First-principles data

| Crystal | Space group | System | Functional | Result |
|---|---|---|---|---|
| In4AlP3Sb2 | I-4m2 | (100) surface, 8.6 Å film | r2SCAN meta-GGA | γ<sub>surf</sub> 0.6 J/m2 |
| Cs2NaScH6 | - | (110) film, about 9 Å thick, with Br for the outermost H | optB88-vdW | ionization potential (IP) 5.0 eV |